Computed values

ThZnAsN [R-3m] / HSE06+D3 / calculated energy gap: 0.9 eV
BaTcSi [P4/nmm] / PBE / enthalpy of formation: -0.3 eV atom⁻¹
NaMgAlF₆ [Imma] / r2SCAN / V/N: 14 Å³ per atom
LaYTe₃ [Fddd], (001) surface / r2SCAN+rVV10 / surface energy per unit area: 0.5 J/m²
LaNbO₄ [I4₁/a] / r2SCAN, with faces that PET-OMat relaxed and DFT didn't / formation energy of a 5 nm nanoparticle (slabs relaxed with an MLIP only): -3.338 eV atom⁻¹
GaP, doped with 10^18 cm⁻³ Be, grown at 600 °C with anion share 0.7 / VASP (PBEsol) / log₁₀ of the hole density in cm⁻³: 17.91 / solid solubility as log10(atoms/cm³): 19.29 / supersaturation Δμ: -0.453 eV
BaBr₂·2H₂O [C2/c] / DD-r2SCANH with spin-orbit coupling / calculated energy gap: 7.2 eV
MgNiAs [Pnma] / r2SCAN / magnetic moment per atom: 0.0 Bohr magnetons per atom
SiO2: α-quartz with 1 C, 2 O and 1 H added, and 1 Si removed, in charge state +1, structure 3849d6 / our DFT code (PBEsol) / total energy change from the initial state: -1.11 eV
Pd₂Tl [Pnma] / r2SCAN / calculated energy gap: 0.0 eV
CaThIr [Pnma], (101) surface / r2SCAN+rVV10 / surface energy per unit area: 1.0 J/m²
zinc-blende InP [F-43m] / HSE06 / calculated E_g (direct): 1.42 eV [observed: band gap = 1.3 eV (sphalerite)]
Na2CaCl4 [Pbam] / r2SCAN+rVV10 / V/N: 24 Å³ per atom
MgH₂F₄ [P2₁/c] / r2SCAN+rVV10 / enthalpy of formation: -2.6 eV atom⁻¹
HfRuGa₃ [Pm3̄m] / r2SCAN / magnetic moment per atom: 0.0 Bohr magnetons per atom
Ba₂Ca₂Hf₂O₇(O₂) [P2₁] / r2SCAN / calculated E_g (direct): 3.84 eV
Ca₂Ir₂Ge [Immm], (001) surface / r2SCAN / surface energy per unit area: 0.8 J/m²
Ba₂Pt₂H [P6̄m2] / r2SCAN / min. optical phonon freq. (Γ point): 56 cm-1 / frequency of the highest optical mode at q = 0 neglecting LO–TO splitting: 1618 cm-1
silicon dimer functionalized with H₃C– (left) and –NH₂ (right) at a strain of −0.5% / r2SCAN ΔSCF with a full core hole / shift in 2p binding energy of the Si atom on the right: 0.57 eV
Zn₄SiPo₆ [C222] / r2SCAN+rVV10 / enthalpy of formation: -0.2 eV atom⁻¹
NaRh2ZnAs [I4/mmm] / r2SCAN+rVV10 / calculated energy gap: 0.0 eV
HgCd₂F₆ [Immm] / G₀W₀@r2SCAN / calculated E_g^G₀W₀: 5.18 eV
Ge₄TeS₃ [R3] / HSE06 / calculated E_g (direct): 1.18 eV
cubic Laves phase LaOs₂, (110) surface / r2SCAN / E_vac − E_F: 3.3 eV